Computed values

Calculations on the reaction Si-O + HCl → Si-Cl + H-O of one molecule with one Si-O bond in a-SiO_x with x = 1.75 (simulation cell: Si40O70) (at one 1.62 Å bond picked as typical, with the attacked Si bonded to 3 O and 1 Si, and the leaving O to 2 Si at an angle of 156° to the bond, in the product) with r2SCAN+rVV10 (remark: the glass is a bond-switching model) yield a distance from the attacked Si to the leaving O of 3.11 Å, a distance from the attacked Si to the molecule's Cl of 2.06 Å, a distance from the molecule's Cl to the transferred H of 2.75 Å and a distance from the leaving O to the transferred H of 0.97 Å. With RPBE + defect scattering theory, we obtain for O at a vacancy of Os near Os on Al's site in Os2Al3 [#139] (replacing one 4e Al atom) (remark: not checked against measurements; spin-orbit coupling would change it) a residual resistivity in the dilute limit (averaged over directions) of 80.1 μΩ cm per at.%. Calculations on an O atom (bonded to 2 Ga and 1 Zn; 2.64 Å from the defect) at an O vacancy holding two H (charge +2; as one H on metal and a hydroxyl; the missing O was bonded to 1 In, 2 Ga and 1 Zn; nearest metals Ga at 1.8 Å, Ga at 2.3 Å, In at 2.4 Å, Zn at 2.8 Å and Ga at 3.4 Å) in amorphous InGaZnO_x (In/Ga/Zn molar ratio 2/3/1) with r2SCAN (remark: such values missed their lab check; a learned potential made the glass) yield a quadrupole coupling C_Q of ¹⁷O of 4.76 MHz and a field-gradient asymmetry η of 0.84. Calculations on the AlCl3F* → AlCl3* + F* step on Al-terminated D0₂₃-ZrAl3(110) with harmonic transition-state theory on r2SCAN+rVV10//rev-vdW-DF2 (remark: the same calculation in rev-vdW-DF2 missed its lab check on barriers) yield a log10 of the forward rate constant in s⁻¹ (200 °C) of 10.8, a log10 of the forward rate constant in s⁻¹ (300 °C) of 11.2, a log10 of the forward rate constant in s⁻¹ (400 °C) of 11.4 and a log10 of the backward rate constant in s⁻¹ (300 °C, per site at unit coverages) of 9.0. Calculations on interstitial Pt in zinc-blende GaAs [F-43m] (charge +1, spin 1/2, about C1 symmetry) with r2SCAN on HSE06 geometries yield a net spin on all the As atoms of 0.72 electrons, a net spin on all the Ga atoms of 0.12 electrons and a net spin on all the Pt atoms of 0.15 electrons. Calculations on Pd on Si's site in beta-Si3N4 [P63/m] (charge -3, spin 1/2, about C1 symmetry, nucleus: Pd with 4 N at 2.01 to 2.26 Å and 1 Si at 2.41 Å, part of the defect and with the most spin) with DD-PBE0 on HSE06 geometries (remark: transition-metal guests' couplings missed their lab check; the orbital term is left out, and may be large) yield an isotropic ¹⁰⁵Pd hyperfine coupling a of -21.7 MHz and an axial ¹⁰⁵Pd hyperfine coupling b (A∥ = a + 2b) of 31.8 MHz. Calculations on a Ge_As center in Al8SbAs7 [#216] (ordered alloy, 24g Wyckoff site, 4-fold Al coordination, average bond length 2.47 Å) with r2SCAN with HSE06 band edges (remark: this method missed its lab check) yield a highest stable charge of 0.00 e and a lowest stable charge of -1 e. With harmonic transition-state theory on optB88-vdW//rev-vdW-DF2, we obtain for the reaction cyclo[C(CH2O)CHCHCHCH]* + O* → cyclo[C(CHO)CHCHCHCH]* + OH* on Ir(100) (remark: the same calculation in rev-vdW-DF2 missed its lab check on barriers) a log10 of the forward rate constant in s⁻¹ (200 °C, per site at unit coverages) of 1.1, a log10 of the forward rate constant in s⁻¹ (300 °C, per site at unit coverages) of 3.2, a log10 of the forward rate constant in s⁻¹ (400 °C, per site at unit coverages) of 4.7 and a log10 of the backward rate constant in s⁻¹ (300 °C, per site at unit coverages) of 2.2. Calculations on a Si atom (bonded to 4 C at 1.87 to 1.94 Å; 3.0 Å from the defect's centre; 3.4 Å into the 4H-SiC from the interface at the Si face (0001) of 4H-SiC) at interstitial H (charge +1; 4.6 Å into the 4H-SiC from the interface at the Si face (0001) of 4H-SiC) in a stack of Al2O3 on 4H-SiC(0001) with HSE06 ΔSCF (remark: atoms' shifts narrowly missed their lab check; one small model of the interface; the frozen core made Si's shifts 12% too large in test molecules) yield a core-level Si 2p binding-energy shift (relative to the same atom without the defect) of 0.90 eV. Calculations on a W_Be center in wurtzite BeO [#186] with HSE06 (remark: spin-orbit coupling matters here, and is left out; less sure for a partly filled d or f shell; the host's gap may be too narrow) yield a transition level above valence band (+4/+3) of 1.02 eV, a transition level below conduction band (+4/+3) of 8.55 eV, a transition level above valence band (+3/+2) of 2.09 eV, a transition level below conduction band (+3/+2) of 7.48 eV, a transition level above valence band (+2/+1) of 4.47 eV and a transition level below conduction band (+2/+1) of 5.09 eV. Calculations on the reaction AlCl3 → AlCl2* + Cl* (dissociative adsorption) on bare Co(0001) facet (A = 0.84 nm² per surface cell) with rev-vdW-DF2//r2SCAN+rVV10 (remark: not checked against measurements; other bonds change too) yield a reaction energy (from the separated reactants to the product) of -2.19 eV. Calculations on Sn(NMe2)4 adsorbed on α-cristobalite SiO2(101) with 4.9 F per nm² (intact molecule, surface coverage 0.61 nm^-2) with HSE06-D3//r2SCAN+rVV10 (remark: not checked against measurements) yield an adsorption energy (negative if bound) of -0.75 eV. With LAK on r2SCAN geometries, we obtain for an O atom (bonded to 1 Ga and 3 Zn; 3.24 Å from the defect) at an O vacancy holding one H (charge -1; as H on metal; the missing O was bonded to 1 Ga and 2 Zn; nearest metals Zn at 1.5 Å, Zn at 2.1 Å, Ga at 2.7 Å, Ga at 2.9 Å and Ga at 3.4 Å) in amorphous gallium-zinc oxide (1:1 Ga:Zn) (remark: such values missed their lab check; a learned potential made the glass; metals trap two of the electrons) a quadrupole coupling C_Q of ¹⁷O of 1.70 MHz. With HSE06, we obtain for Zn_Al near the a-Al2O3/a-In3GaZn2O8 interface (0.3 Å from interface 1 in a-Al2O3, coordinated by 4 O) (remark: one site in one model; the glass itself may hold the carrier; involves a charge at which the stack's own anions bond to each other; this method missed its lab check) a transition level above valence band of amorphous In3GaZn2O8 (+1/0) of 0.38 eV, a transition level below conduction band of amorphous In3GaZn2O8 (+1/0) of 1.88 eV, a transition level above valence band of amorphous Al2O3 (+1/0) of 0.22 eV and a transition level below conduction band of amorphous Al2O3 (+1/0) of 5.22 eV. With r2SCAN, we obtain for an O atom (bonded to 1 In and 2 Ga; 2.93 Å from the defect) at an O vacancy (charge +2; the missing O was bonded to 1 In and 2 Ga; nearest metals In at 2.4 Å, Ga at 2.5 Å, Ga at 2.6 Å, Ga at 2.8 Å and Ga at 3.2 Å) in amorphous In-Ga oxide (In:Ga = 1:2) (remark: not checked against measurements; a learned potential made the glass; includes a lasting rearrangement of the glass; without the cell's charged background, about 0.2 eV higher per unit of positive charge; with the core hole its sign may differ) an initial-state O 1s binding-energy shift (relative to its element's mean in the defect-free film) of 0.35 eV and an initial-state O 1s binding-energy shift (relative to the same atom without the defect) of 0.03 eV. Calculations on an Ag_Hf center in HfZrO4 [#7] (polar orthorhombic phase, Hf and Zr in alternate (001) planes, charge 0, spin 1/2, about C1 symmetry, nucleus: Zr with 7 O at 2.02 to 2.27 Å, 2.1 Å from the atom with the most spin) with HSE06 (remark: hardly checked against measurements for such a metal; the isotropic part is numerically unsure by about 3 MHz; the isotropic part lacks core polarization) yield a principal ⁹¹Zr hyperfine value (smallest in size) of 12.5 MHz, a principal ⁹¹Zr hyperfine value (middle in size) of 13.3 MHz and a principal ⁹¹Zr hyperfine value (largest in size) of 14.0 MHz.